Simulation summary

At the AM05 level, HfRh2Ni (space group P4/mmm) shows a mean atomic volume of 14 Å³/atom.
At the DFT (LDA) level, Nb3Se2 (space group R-3m) shows a mean atomic volume of 18 Å³/atom.
According to DFT (r2SCAN), Cr4Ru (space group I4/m) (-1% biaxial strain in the (001) plane) has a lowest optical phonon frequency at Γ (imaginary shown as negative) of 179.8 cm^-1.
According to vdW-DF-C09, CdPbCaO2Br2 (space group Cm) (remark: doubtful) has a direction-averaged hole mass mh (harmonic mean) of 0.811 m₀.
According to DFT (r2SCAN), kesterite ZnAg2GeS4 (space group I-4) has a mean atomic volume of 21 Å³/atom.
According to hybrid DFT (HSE06), Al4PAs2Sb (space group I-4) has a calculated electronic band gap of 1.7 eV.
According to DFT (PBEsol), ordered Ba0.5Sr0.5Mg (space group P4/mmm) has a mean atomic volume of 37 Å³/atom.
According to DFT (PBEsol), Bi2Sc4AsTe (space group Cmmm) has an electronic density of states near the Fermi level (within about 0.2 eV) of 0.394 states/eV per atom.